Simulation summary

[optB88-vdW//r2SCAN+rVV10] methyl-functionalized amorphous SiO2 (model of SiOCH) with 2.8 Si-CH3/nm² and 1.4 OH/nm², reaction O-[C3H9Si]* + Ta(NMe2)5 → O-Ta(NMe2)4* + [C3H9Si]NMe2 (Ta(NMe2)5 = pentakis(dimethylamido)tantalum) at a full inhibitor layer of (dimethylamino)trimethylsilane (bound by SiMe3(NMe2) + H* → SiC3H9* + C2H7N; 0.7 per nm²), surface cell area 1.45 nm² (remark: not checked against measurements; a higher saddle may lie on the way; from a constrained structure, not a true saddle; one patch of a glass that a learned potential made; the slab may have a lower form): apparent activation energy relative to the separated reactants = 1.56 eV, activation energy from the adsorbed state = 2.68 eV
[r2SCAN+rVV10//rev-vdW-DF2] reaction RuCp2* → Ru(cyclo[CCHCHCHCH])(Cp)* + H* on Ru(0001) precovered with 1.9 (Cp) per nm², supercell area of 1.59 nm² (remark: the same calculation in rev-vdW-DF2 missed its lab check on clean surfaces' barriers; any barrier to entering the layer is left out; the top lies below the separated reactants or products): transition-state level on the energy profile, with the gas-phase reactant as zero = -0.81 eV
[PBEsol on HSE06 geometries] diamond cubic Si (Fd-3m), Al on Si's site next to interstitial Fe, charge +1, spin 2, about Cs symmetry, nucleus: Fe with 1 Al at 2.45 Å and 9 Si at 2.47 to 2.90 Å, part of the defect and with the most spin: atomic spin population (Voronoi partitioning) = 2.340 electrons
[a collision-limit estimate on ωB97M-V//PBE0-D3(BJ)] gas-phase reaction Si(SiMe3)(OMe)3 → Si(OMe)3 + SiMe3 (remark: not checked against measurements): maximum possible log10 k∞ at 200 °C, k∞ in s⁻¹ = -19.5, maximum possible log10 k∞ at 300 °C, k∞ in s⁻¹ = -12.7, maximum possible log10 k∞ at 400 °C, k∞ in s⁻¹ = -7.9
[transition-state theory on rev-vdW-DF2//r2SCAN+rVV10] bare Mo(110) surface, MoCl5 adsorbed on a full inhibitor layer of C6H6 (bound by C6H6 → C6H5* + ½ H2; 2.6 per nm²), surface cell area 1.54 nm² (remark: not checked against measurements; the adsorbed precursor is ionized, so this holds only at about one per cell; with estimated vibrations): Arrhenius Ea for molecular desorption at 400 °C = 1.30 eV, log10(k_des/s⁻¹) for molecular desorption at 250 °C = 4.2, log10(k_des/s⁻¹) for molecular desorption at 400 °C = 7.1, log10(k_des/s⁻¹) for molecular desorption at 550 °C = 8.8
[harmonic transition-state theory on optB88-vdW//rev-vdW-DF2] the reaction Ir(CO)* → Ir* + CO* on Ir(211) (remark: the same calculation in rev-vdW-DF2 missed its lab check on barriers): log₁₀ of the forward rate constant kf (s⁻¹) at 200 °C = 7.8, log₁₀ of the forward rate constant kf (s⁻¹) at 300 °C = 8.6, log₁₀ of the forward rate constant kf (s⁻¹) at 400 °C = 9.2, log10 of the reverse rate coefficient in s⁻¹ per surface site at 300 °C, for unit coverages of the reacting species = 8.4
[RPBE//rev-vdW-DF2] Al(CH3)2BrCl(ads) → Al(CH3)BrCl(ads) + CH3(ads) on mixed-terminated (Al/Sc) Al3Sc(111) (remark: this method puts whole depositions too far uphill): reaction energy for separately adsorbed reactants and products = -0.15 eV
[r2SCAN] In-Ga-Zn oxide (amorphous, 2:3:1 metal atomic ratio), Zn atom (neighbours O at 1.87, 1.93 and 1.99 Å; nearest metal Ga at 3.06 Å; 2.1 Å from the defect) at an O vacancy holding one H (charge 0; as H on metal; the missing O was bonded to 2 Ga and 1 Zn; nearest metals Zn at 2.1 Å, In at 2.1 Å, In at 2.5 Å, Ga at 3.2 Å and Ga at 3.6 Å) (remark: a learned potential made the glass; this form is never the stable one in HSE06): integrated s spin density within the atom's PAW sphere = 0.006 electrons, np↑ − np↓ within the atomic PAW sphere = 0.012 electrons, net spin of d character in the atom's projector augmented-wave sphere = 0.012 electrons
[r2SCAN-D4//PBE0-D3(BJ)] gas-phase reaction MgCp(OMe) → MgCp + OMe (remark: not checked against measurements): BDE_298 = 367.1 kJ/mol
[rev-vdW-DF2] Ti in place of one Ta atom 4.0 Å below the Al-terminated Al3Ta(110) surface (remark: this method missed its lab check on pure metals): formation energy of substitutional Ti on the Ta site (referenced to the elemental solids) = -0.34 eV
[transition-state theory on rev-vdW-DF2//r2SCAN+rVV10] H-covered Si(001)-2×1, with its top layer of Ge, reaction H* + H* → H2(g) (recombinative desorption) with one atom from each of two neighbouring top atoms that aren't dimerised (GeH-H and GeH-H), 2.36 nm² cell (remark: r2SCAN+rVV10 missed its lab check on barriers; a lower path may exist): log10 of the rate coefficient for crossing the barrier, in s⁻¹, at 400 °C = -0.1, log10 of the rate coefficient for crossing the barrier, in s⁻¹, at 600 °C = 3.2, log10 of the rate coefficient for crossing the barrier, in s⁻¹, at 800 °C = 5.3, log10 of the rate coefficient for crossing the barrier, in s⁻¹, at 1000 °C = 6.7
[scalar-relativistic PBE0] free pair of neutral yttrium and iodine atoms, lowest state identified, spin-unrestricted SCF (remark: unlike r2SCAN's): Nα − Nβ at R = 1.5 Å = 2, Nα − Nβ at R = 1.6 Å = 0.00
[HSE06-D3//r2SCAN+rVV10] XeF2 adsorbed on the hydroxylated monoclinic HfO2 (-111) surface (2.3 terminal OH/nm² and 2.3 bridging OH/nm²), coverage 0.76 per nm², reacted: split into Xe (on Hf) and 2 × F (on Hf), 2 Xe-F bonds opened (remark: not checked against measurements; other products may be lower): reactive adsorption energy from the gas (negative if exothermic) = -3.62 eV
[LDA] wz-AlN:Ca,Hf with 8.33% Ca and 8.33% Hf as percentages of all cation sites, (0001) film, biaxial strain ε = -2%, one quasi-random cation arrangement in an Al40Ca4Hf4N48 cell (remark: the same calculation in r2SCAN+rVV10 missed its lab check): kt² = 5.9 %
[r2SCAN-D4//ωB97X-D3(BJ)] gas-phase dissociative ionization e⁻ + Sn(OtBu)3 → Sn(OtBu)2⁺ + OtBu + 2 e⁻ (remark: not checked against measurements): minimum energy thermochemically required for the reaction at 0 K = 9.71 eV
[transition-state theory on r2SCAN+rVV10] clean TiN(100), reaction RuCp2 → C10H9Ru* + H* (by C-H scission, with the H going to the surface's N; RuCp2 = bis(cyclopentadienyl)ruthenium) at a full inhibitor layer of acetylacetone (enol) (bound by Hacac → C5H7O2* + ½ H2; 3.4 per nm²), at a gas pressure of 10 Pa, in a 1.78 nm² simulation cell (remark: not checked against measurements; from a constrained structure, not a true saddle; with estimated vibrations): activation energy for reaction out of the adsorbed state from the Arrhenius equation at 250 °C = 5.35 eV, log10 of the pre-exponential factor for the reaction from the adsorbed state in s⁻¹ at 250 °C = 12.8, log10 k_fwd (k_fwd in s⁻¹, adsorbed reactant) at 250 °C = -38.8, decadic logarithm of the reaction probability per incident molecule at 250 °C = -50.5
[r2SCAN with semicore states] amorphous InGaZnO4 of low density (4.75 g/cm³), Zn atom (bonded to 4 O at 1.90 to 2.07 Å), defect-free, quenched sample 8 (remark: such values missed their lab check; a learned potential made the glass): ⁶⁷Zn C_Q = 22.4 MHz
[r2SCAN] orthorhombic Hf0.5Zr0.5O2 between TiN(111) electrodes with 5.6 more O per nm², Ti atom (bonded to 3 N at 2.08 to 2.23 Å, 1 C at 2.09 Å and 2 O at 2.18 to 2.19 Å; bonded to the added C; in the electrode's outer plane that the polarization points away from) at C on O's site (1.4 Å outside the electrode's outer plane that the polarization points away from) in a stack (remark: one small model of the interface; the oxide has a head-to-head domain wall): Bader partial charge q of titanium (ground state) = 1.81 e
[r2SCAN] red copper oxide (Pn-3m), Sn interstitial migration, path: the lowest for long-range travel, charge +2 (remark: not checked against measurements): migration energy = 0.52 eV
[PBEsol] wz-AlN:Mg,Ta with 33.3% Mg and 16.7% Ta as percentages of all cation sites, zero stress, one Al24Mg16Ta8N48 special quasirandom structure (SQS), single-domain (remark: the same calculation in r2SCAN+rVV10 missed its lab check; uncertain, as one strain is very soft; functionals disagree widely): piezoelectric coefficient d33 = 77.2 pm/V
[r2SCAN] Al vacancy on Al-terminated L12 Al3Lu(110), unreconstructed, termination with the lowest surface energy (remark: not checked against measurements; this ideal face wouldn't be stable in equilibrium): effective formation energy E_f,eff at T = 300 °C, referenced to the stoichiometric bulk = 0.32 eV
[r2SCAN on r2SCAN+rVV10 geometries] Nb-substituted 2H-MoSe2 (P63/mmc, 2% of Mo replaced, N_Nb = 3.2×10²⁰ cm⁻³), bulk layered host at its undoped r2SCAN+rVV10 lattice constants, regularly spaced neutral dopants, without spin-orbit effects (remark: the same calculation in HSE06 missed its lab check): computed Δ(EC − EV) of the pristine host with the same density p of jellium-compensated holes = 0.004 eV, optical effective mass of the undoped host with the same number of holes in a jellium background = 0.963 mₑ, unscreened Drude plasma frequency of the pure host with equivalent jellium-compensated hole doping = 0.680 eV
[r2SCAN+rVV10] zinc-blende-type GaN alloyed with Y at a cation fraction of 16.7%, fully relaxed Ga40Y8N48 supercell, one special quasi-random structure: effective coordination number of Ga = 4.0, average bond length lav of Ga = 1.961 Å, effective coordination number of Y = 4.0, average bond length lav of Y = 2.207 Å, effective coordination number of N = 3.8, average bond length lav of N = 1.980 Å
[LDA on r2SCAN+rVV10 geometries] substrate-free ZrO2 film 6 cation layers thick, cut parallel to the (010) plane of the monoclinic P21/c crystal, after adsorption of 2 H2O per 27 Å² on each of the two surfaces (remark: not checked against measurements): energy with respect to the bulk monoclinic (P21/c) phase and isolated H2O at 0 K = -135.1 meV per cation
[r2SCAN] Ca3Pd2 (R-3), DFT-r2SCAN optimised crystal structure: Fermi velocity averaged over the Fermi surface = 4.66 ×10⁵ m/s
[r2SCAN+rVV10 on rescaled rev-vdW-DF2 geometries] single F-for-Si substitution in the terminating Co/Si plane of CoSi(100), F does not stay on-site when relaxed (remark: the same calculation in rev-vdW-DF2 missed its lab check on pure metals; the slab may have a lower magnetic state): ΔE_seg (this site minus the equivalent site at 4.4 Å depth) = -3.10 eV
[B2GP-PLYP-D3(BJ)//ωB97X-D3(BJ)] the gas-phase dissociative ionization e⁻ + Ga(iPr) → Ga + iPr⁺ + 2 e⁻ (remark: not checked against measurements): minimum energy thermochemically required for the reaction at 0 K = 9.59 eV
[transition-state theory with Eckart tunneling on ωB97M-V//ωB97X-D3(BJ)] gas-phase oxidative addition Ir(MeCp) + H2O → IrH(MeCp)(OH) (remark: this method missed its lab check on rates; needs a change of spin, so may be far slower; overstated, as the saddle lies below the reactants; may be far slower at low pressure; strong spin-orbit coupling is left out): common logarithm of the limiting high-pressure reaction probability per collision via the singlet route at 100 °C = 0.0, common logarithm of the limiting high-pressure reaction probability per collision via the singlet route at 200 °C = -0.2, common logarithm of the limiting high-pressure reaction probability per collision via the singlet route at 300 °C = -0.7, common logarithm of the limiting high-pressure reaction probability per collision via the singlet route at 400 °C = -1.3
[r2SCAN] Zr-doped wurtzite Zn0.67Mg0.33O with Zr on 2.08% of cation sites and charge-compensating vacancies on 2.08% of cation sites, zero stress, one Zn30Mg16ZrO48 special quasirandom structure (SQS), single-domain (remark: the same calculation in r2SCAN+rVV10 missed its lab check): piezoelectric coefficient d33 = 25.9 pm/V, piezoelectric coefficient d31 = -10.1 pm/V, piezoelectric coefficient d15 = -9.1 pm/V, effective thin-film piezoelectric constant d33,f, clamped in plane, along c = 11.91 pm/V
[r2SCAN] wurtzite gallium mononitride, substitutional Ta on the Ga site (remark: the spin is unsure): number of unpaired spins in charge state +2 = 0.0, number of unpaired spins in charge state +1 = 1
[r2SCAN+rVV10] a-Si3N4 surface bearing 4.3 NH2 groups and 4.3 NH groups per nm², reaction N-H* + AlH3(NMe3) → N-AlH2(NMe3)* + H2 (AlH3(NMe3) = trihydrido(trimethylamine)aluminium), surface cell area 1.16 nm² (remark: not checked against measurements; its edge-sharing tetrahedra may be unusually reactive; one patch of a glass that a learned potential made; the slab has a lower form): reaction energy from the separated reactants to the adsorbed products = -1.27 eV, reaction energy including product desorption, relative to the separated reactants = -1.16 eV, ΔE, separated reactants → separated products, annealed surface = -1.28 eV, energy required to desorb the gaseous product = 0.11 eV
[PBE0-D3(BJ)//ωB97X-D3(BJ)] gas-phase ion-pair formation e⁻ + Rh(C5Me5)(cod) → Rh(C5Me5)⁻ + cod⁺ + e⁻, cod: 1,5-cyclooctadiene (remark: not checked against measurements; the double hybrid and the other functionals disagree): minimum energy thermochemically required for the reaction at 0 K = 11.57 eV